Calculated properties

crystal & system & theory & remark & forward kinetic isotope effect, k$_{H}$/k$_{D}$, at 125 °C & forward kinetic isotope effect, k$_{H}$/k$_{D}$, at 400 °C & ratio of reverse rate constants for H and D, k$_{r}$(H)/k$_{r}$(D), at 125 °C & ratio of reverse rate constants for H and D, k$_{r}$(H)/k$_{r}$(D), at 400 °C \\
\hline
near-interface dangling-bond defect on a Si atom bonded to three O atoms, in SiO$_{2}$ on (001) silicon (model 2) & 2.6 Å into the amorphous SiO2 from interface 1, total charge 0, reaction: Si-Cl + H2O → Si-OH + HCl & r2SCAN + harmonic transition-state theory & one path at one site in one model; only H's modes are counted, with one too many at the saddle; no tunnelling; not checked against measurements & 1.1 & 1.1 & 0.5 & 0.7 \\